Simulation summary

Task: estimate the DFT (r2SCAN) result for the Cr_{In} defect in c-indium sesquioxide (at the In site with 6 O neighbors (average distance 2.19 Å), spin moment 1 μB in the +2 charge state and 2 μB in the +1 charge state) (remark: the host also self-traps holes; from an extrapolated curve; such barriers missed their lab check, and real ones can be far lower).
Answer: ΔE_b for h⁺ capture (Marcus), initial charge state +1 0.09 eV

Q: What does HISS give for the Br_{O} defect in sapphire (aluminium oxide) (total spin moment of 1 μB in the +4 charge state and 2 μB in the +3 charge state, with a metastable structure in the +3 charge state) (remark: it has rearranged away from the named sites; one charge is never the lowest (negative U); the spin is unsure; an unsure charge correction; such barriers missed their lab check, and real ones can be far lower)?
A: The Marcus-theory energy barrier to electron capture, initial charge +4 is 2.44 eV, the classical activation energy for hole capture at charge +3, from the CC diagram is 0.03 eV and the ΔE_b for h⁺ capture (Marcus), initial charge state +3 is 0.02 eV.

Q: What does DD-r2SCAN give for W on Hf's site in HfZrO4 (Pc) (net spin 0 μB at charge +2 and 1 μB at charge +1) (remark: such barriers missed their lab check, and real ones can be far lower)?
A: The Marcus-theory energy barrier to electron capture, initial charge +2 is 1.00 eV.

Task: estimate the HISS result for the S_{Si} defect in 4H-silicon carbide (P63mc) (k configuration on the Si sublattice, M(q = +1) = 1 μ_B, M(q = 0) = 0 μ_B) (remark: the same atoms are lower as another defect; such barriers missed their lab check, and real ones can be far lower).
Answer: Marcus-theory energy barrier to electron capture, initial charge +1 0.21 eV, classical activation energy for hole capture at charge 0, from the CC diagram 2.37 eV and ΔE_b for h⁺ capture (Marcus), initial charge state 0 2.21 eV

Q: What does HISS give for the W_{Ga} defect in wurtzite gallium(III) nitride (total magnetization (μB): 0 for q = +3, 1 for q = +2) (remark: such barriers missed their lab check, and real ones can be far lower)?
A: The Marcus-theory energy barrier to electron capture, initial charge +3 is 0.92 eV, the classical activation energy for hole capture at charge +2, from the CC diagram is 0.31 eV and the ΔE_b for h⁺ capture (Marcus), initial charge state +2 is 0.31 eV.

Task: estimate the DFT (r2SCAN) result for a vacancy of N next to a vacancy of Si in beta-Si3N4 (P63/m) (on the N site with 3 Si neighbours at a mean 1.73 Å, net spin 1 μB at charge 0 and 0 μB at charge -1, in a metastable form at charge -1) (remark: such barriers missed their lab check, and real ones can be far lower).
Answer: ΔE_b for h⁺ capture (Marcus), initial charge state -1 0.12 eV

Task: estimate the HISS result for the C_{i} defect in monoclinic hafnium dioxide (total spin moment of 0 μB in the +4 charge state and 1 μB in the +3 charge state, with a metastable structure in the +4 charge state) (remark: one charge is never the lowest (negative U); other motions may carry the capture; such barriers missed their lab check, and real ones can be far lower).
Answer: Marcus-theory energy barrier to electron capture, initial charge +4 0.18 eV

Task: estimate the HISS result for the Ru_{Zr} defect in monoclinic zirconium oxide (P21/c) (total magnetization (μB): 0 for q = -2, 1 for q = -3) (remark: a lower electronic state was found; one charge is never the lowest (negative U); one vibration describes it poorly; the host also self-traps holes; from an extrapolated curve; such barriers missed their lab check, and real ones can be far lower).
Answer: ΔE_b for h⁺ capture (Marcus), initial charge state -3 1.22 eV

Q: What does HISS give for the Cu_{Si} defect in silicon-I (total magnetization (μB): 0 for q = -1, 1 for q = -2) (remark: the spin is unsure; a lower electronic state was found; other motions may carry the capture; the carrier changes its orbital on the way; such barriers missed their lab check, and real ones can be far lower)?
A: The ΔE_b for h⁺ capture (Marcus), initial charge state -2 is 1.15 eV.

Q: What does DFT (r2SCAN) give for the V_{O} defect in A-type lanthanum(III) oxide (at the O site with 4 La neighbors (average distance 2.39 Å), spin moment 0 μB in the +2 charge state and 1 μB in the +1 charge state, with the +1 charge state in a metastable structure) (remark: such barriers missed their lab check, and real ones can be far lower)?
A: The Marcus-theory energy barrier to electron capture, initial charge +2 is 0.01 eV.

Task: estimate the HISS result for the Y_{Si} defect in quartz (silicon dioxide) (P3221) (total magnetization (μB): 1 for q = 0, 0 for q = -1) (remark: it has rearranged away from the named sites; one vibration describes it poorly; the carrier changes its orbital on the way; such barriers missed their lab check, and real ones can be far lower).
Answer: Marcus-theory energy barrier to electron capture, initial charge 0 2.18 eV and ΔE_b for h⁺ capture (Marcus), initial charge state -1 0.00 eV

Task: estimate the DD-r2SCAN result for a vacancy of Ge in diamond-cubic Ge (Fd-3m) (net spin 0 μB at charge 0 and 1 μB at charge -1) (remark: the spin is unsure; the carrier changes its orbital on the way; depends on the cell's size; such barriers missed their lab check, and real ones can be far lower).
Answer: Marcus-theory energy barrier to electron capture, initial charge 0 2.16 eV and ΔE_b for h⁺ capture (Marcus), initial charge state -1 0.32 eV